Compound	Symmetry	Case	Method	on-site force constant of H along the softest direction [eV/Å²]	on-site IFC of H (intermediate axis) [eV/Å²]	on-site spring constant k$_{max}$ of hydrogen in the direction of greatest stiffness [eV/Å²]
monoclinic ZrO2	P21/c	interstitial H, charge +1	HSE06	2.1	2.9	45.7